Calculated properties

## orthorhombic EuNbO3(110) slab, top layer a half layer of Nb, then O
r2SCAN meta-GGA results
half the trace of the surface stress tensor (tensile positive): 1.1 N/m

## ScNbCo2Bi2 in Pmn21, (001) surface, ending in Co over ScBi, from the bulk band edges
r2SCAN meta-GGA results
E_vac − E_CBM: 3.20 eV

## diamond cubic silicon in Fd-3m, nitrogen–vacancy pair (NSi–VSi)
HSE06 hybrid DFT results
μ_spin(q = +1): 0 μB
μ_spin(q = 0): 1 μB

## ZnInGaO4 in R3m, P on O's site, site 3a at 0 0 0.1
DD-RSH-CAM results
remark: further charges may be stable
charge-state transition level (+/3+) referenced to the VBM: 3.14 eV
charge-state transition level (+/3+) under the CBM: 1.33 eV
charge-state transition level (-/+) referenced to the VBM: 4.04 eV
charge-state transition level (-/+) under the CBM: 0.43 eV

## C12H10N2O4SZn in C2/c, (001) surface, ending in H over C, from the bulk band edges
r²SCAN+rVV10 results
E_vac − E_CBM: 3.50 eV

## β-silicon nitride, aluminum–hafnium complex (AlSi–HfSi)
HSE06 hybrid DFT results
remark: shallow levels aren't counted
highest stable charge state: 0 e

## CsSmSiS4 in P2_12_12_1, sulfur vacancy (VS), site 4a at 0.11 0.25 0.85
DD-RSH-CAM results
remark: 4f levels left out
charge-state transition level (+/2+) referenced to the VBM: 1.96 eV
charge-state transition level (+/2+) under the CBM: 2.71 eV
charge-state transition level (0/+) referenced to the VBM: 2.06 eV
charge-state transition level (0/+) under the CBM: 2.61 eV

## Sr4FeSbO8(110) slab in Cmmm, top layer a half layer of Fe, then Sr
r²SCAN+U results
computed surface bandgap Eg: 1.16 eV

## Mg2Ga2SeS4 in P-3m1, iron on the magnesium site (FeMg), in the growth that favours it most
r²SCAN+rVV10 with HSE06 band edges results
E_form at the VBM (q = +2): 0.01 eV
E_form at the VBM (q = +1): -0.36 eV
E_form at the VBM (q = 0): 0.24 eV
E_form at the VBM (q = -1): 2.27 eV

## Sr2Cu in C2/m
r²SCAN+rVV10 results
magnetization M: 0.05 μB per atom

## bixbyite indium(III) oxide, oxygen-vacancy-assisted migration of oxygen-site nitrogen, q=+1
HSE06 hybrid DFT results
remark: this method missed its lab check
energy barrier for migration in three dimensions: 1.61 eV

## ordered Hf0.5Zr0.5O2 in Pc, lanthanum–yttrium complex (LaHf–YHf), an ordered alloy
HSE06 hybrid DFT results
remark: the host may rearrange around La_Hf–Y_Hf(+2); the host may rearrange around La_Hf(+2); the host may rearrange around Y_Hf(+1)
association energy (Fermi level at the host's own trapped hole's level, positive = bound): 0.78 eV

## silver permanganate in P2_1/c, silver self-interstitial (Ag(i))
r²SCAN with HSE06 band edges results
number of unpaired electrons in the +1 charge state: 0.00
number of unpaired electrons in the 0 charge state: 1

## NaY(PO4)F in C2/m, sulfur on the fluorine site (SF)
HSE06 hybrid DFT results
remark: further charges may be stable
charge-state transition level (+/3+) referenced to the VBM: 1.50 eV
charge-state transition level (+/3+) under the CBM: 6.01 eV
charge-state transition level (0/+) referenced to the VBM: 3.00 eV
charge-state transition level (0/+) under the CBM: 4.52 eV
charge-state transition level (-/0) referenced to the VBM: 3.26 eV
charge-state transition level (-/0) under the CBM: 4.26 eV

## PdGeO4 in C2/m, palladium vacancy (VPd), in equilibrium with the phases into which the crystal would decompose
r²SCAN+rVV10 with HSE06 band edges results
E_form at the VBM (q = -4): 15.92 eV

## Fe2Al3 in I4/mmm, (103) surface, ending in half a plane of Al over Fe
r2SCAN meta-GGA results
E_vac − EF: 4.28 eV

## ordered ScSe0.2S0.8(001) slab in Immm, top layer a half layer of ScSe, then S
r2SCAN meta-GGA results
specific surface energy: 0.77 J/m2

## yttrium aluminum garnet (YAG), tantalum on the yttrium site (TaY)
r²SCAN with HSE06 band edges results
number of unpaired electrons in the +2 charge state: 0.00
number of unpaired electrons in the +1 charge state: 1
number of unpaired electrons in the 0 charge state: 2
number of unpaired electrons in the -1 charge state: 1

## bismuth scandate(110) slab in C2/c, top layer a half layer of Sc, then O, from the bulk band edges
HSE06 hybrid DFT results
valence band maximum below the vacuum level: 5.82 eV

## m-tantalum trisulfide, neutral sulfur vacancy (VS), site 2e at 0.84 0.25 0.93, S-rich
r²SCAN+rVV10 results
formation energy E_f: 0.80 eV

## Ge4SeS3 in P-1, (001) surface, ending in 2 Ge over 2 S, from the bulk band edges
HSE06 hybrid DFT results
valence band maximum below the vacuum level: 5.06 eV

## TiSnO4 in Cmmm, tin vacancy (VSn)
r²SCAN with HSE06 band edges results
remark: By its imaginary polar vibration the perfect crystal would distort at 0 K, and these numbers are for the undistorted form
charge-state transition level (+/2+) referenced to the VBM: 0.12 eV
charge-state transition level (+/2+) under the CBM: 3.29 eV
charge-state transition level (-/+) referenced to the VBM: 1.12 eV
charge-state transition level (-/+) under the CBM: 2.29 eV

## L12 triiron aluminide(111) slab, top layer Fe3Al, then Fe3Al
r2SCAN meta-GGA results
E_vac − EF: 4.77 eV

## xenotime YPO4 in I41/amd, Mg on Y's site
r²SCAN with HSE06 band edges results
remark: further charges may be stable
emission linewidth at 300 K for electron capture by the 0 charge state: 0.80 eV

## TlYbS2(10-11) slab in R-3m, top layer a half layer of Tl, then S
r2SCAN meta-GGA results
E_vac − EF: 4.96 eV

## ordered SrZr0.75Ti0.25O3 in P-1, titanium antisite on the zirconium site (TiZr), site 1a at 0 0 0, in the growth that favours it most
r²SCAN with HSE06 band edges results
remark: further charges may be stable
E_form at the VBM (q = 0): 0.16 eV

## gadolinium pyrosilicate in Pnma
r2SCAN meta-GGA results
formation energy per atom: -3.44 eV/atom

## Sr5Bi3 in P6_3/mcm, neutral bismuth vacancy (VBi), Bi-rich
r²SCAN+rVV10 results
ΔEf without atomic relaxation: 3.78 eV
change in total magnetic moment: 0.6 μB

## CaSn(BO3)2 in R-3, Sb on Sn's site
r²SCAN with HSE06 band edges results
emission linewidth at 300 K for hole capture by the -1 charge state: 0.79 eV

## rhombohedral dysprosium oxyfluoride, dysprosium self-interstitial (Dy(i))
HSE06 hybrid DFT results
remark: 4f levels left out
charge-state transition level (-/0) referenced to the VBM: 5.94 eV
charge-state transition level (-/0) under the CBM: 0.72 eV

## KScO2(0001) slab in R-3m, top layer a half layer of K, then O, from the bulk band edges
HSE06 hybrid DFT results
remark: The ionisation energy lies outside the usual range, so it may be wrong; The electron affinity lies outside the usual range, so it may be wrong
E_vac − E_CBM: -3.73 eV

## Ca3TeO6 in P21/c, N on O's site, site 4e at 0.17 0.18 0.45, in the growth that favours it most
r²SCAN with HSE06 band edges results
E_form (EF at midgap): 3.71 eV